Computed values

Within HISS, the Ti–vacancy complex (Ti_Hf–V_O) in monoclinic HfO2 (oxygen site having 3 hafnium neighbours, mean distance 2.08 Å, excess of spin-up over spin-down worth 2 μB at charge 0 and 1 μB at charge -1, charge -1 relaxed to a metastable form) is found to have a mass-weighted displacement ΔQ between the charge states (0/-1) of 3.24 amu^½ Å and a largest displacement of an atom between the charge states (0/-1) of 0.18 Å.
Within HSE, Zn on Ti's site in rutile TiO2 in P42/mnm (net spin 1 μB at charge -1 and 0 μB at charge -2) (remark: one charge is never the lowest (negative U); depends on the cell's size) is found to have a mass-weighted displacement ΔQ between the charge states (-1/-2) of 3.45 amu^½ Å and a largest displacement of an atom between the charge states (-1/-2) of 0.27 Å.
A N-on-O substitution (N_O) in alpha-Al2O3 (M_tot = 1 μ_B at q = 0, M_tot = 0 μ_B at q = -1) was studied in r²SCAN, where its mass-weighted displacement ΔQ between the charge states (0/-1) equals 1.42 amu^½ Å and its largest displacement of an atom between the charge states (0/-1) equals 0.12 Å.
A S-on-O substitution (S_O) in ordered Hf0.5Zr0.5O2 in Pc (on the O sublattice with 2 Hf and 2 Zr neighbours, average bond length 2.19 Å, total magnetization 0 μB for q = +4 and 1 μB for q = +3, in a metastable structure at q = +3) was studied in HISS (remark: it has rearranged away from the named sites; one charge is never the lowest (negative U); an unsure charge correction), where its mass-weighted displacement ΔQ between the charge states (+4/+3) equals 5.58 amu^½ Å and its largest displacement of an atom between the charge states (+4/+3) equals 0.72 Å.
Within DD-r²SCAN, the P–vacancy complex (P_Si–V_Si) in alpha-quartz SiO2 in P3221 (total magnetic moment 1 μB for q = 0 and 0 μB for q = -1, metastable configuration at q = 0) is found to have a mass-weighted displacement ΔQ between the charge states (0/-1) of 2.07 amu^½ Å and a largest displacement of an atom between the charge states (0/-1) of 0.17 Å.
Within HISS, H at an interstitial site (H_i) in beta-SiC (total magnetic moment 1 μB for q = 0 and 0 μB for q = -1, metastable configuration at q = 0) (remark: one charge is never the lowest (negative U)) is found to have a mass-weighted displacement ΔQ between the charge states (0/-1) of 0.99 amu^½ Å and a largest displacement of an atom between the charge states (0/-1) of 0.08 Å.
Within HSE, the Al–H complex (Al_Ga–H_i) in gallium nitride GaN (M_tot = 1 μ_B at q = 0, M_tot = 0 μ_B at q = -1) (remark: one charge is never the lowest (negative U); the pair isn't bound at some charges) is found to have a mass-weighted displacement ΔQ between the charge states (0/-1) of 1.98 amu^½ Å and a largest displacement of an atom between the charge states (0/-1) of 0.22 Å.
Ga on Al's site next to a vacancy of N in wurtzite AlN in P63mc (net spin 0 μB at charge -1 and 1 μB at charge -2, in a metastable form at charge -1) was studied in HISS, where its mass-weighted displacement ΔQ between the charge states (-1/-2) equals 2.63 amu^½ Å and its largest displacement of an atom between the charge states (-1/-2) equals 0.23 Å.